Simulation summary

## amorphous Al3O3N, one Kr atom, at one cell's lowest site, centred 1.56 Å from the nearest atom of the undisturbed glass, closest contact Kr to O 2.78 Å
r2SCAN on r2SCAN+rVV10 geometries results
remark: not checked against measurements; a learned potential made the glass; bonds of the glass change
energy of solution from the gas phase (negative if energetically favourable): 2.60 eV

## Ir_i in amorphous GeS$_2$, charge state +3, E$_F$ at midgap, averaged over the lowest-energy site of each cell
r2SCAN+rVV10 on r2SCAN geometries results
remark: not checked against measurements; a learned potential made the glass; charge or spin leaves the guest in some cells; the guest binds to a flaw of the glass in some cells
incorporation energy with respect to bulk Ir: 3.24 eV
solution energy relative to a free Ir atom: -4.33 eV

## Ta$_4$N$_5$ (I4/m), Nb$_{Ta}$ defect
optB86b-vdW on r2SCAN geometries results
remark: not checked against measurements
solution energy of Nb relative to bulk Nb and bulk Ta: 0.03 eV

## titanium (Ti) (P6$_3$/mmc), Be$_{i}$ defect
RPBE on r2SCAN geometries results
remark: not checked against measurements
heat of solution of Be from bulk beryllium: 1.61 eV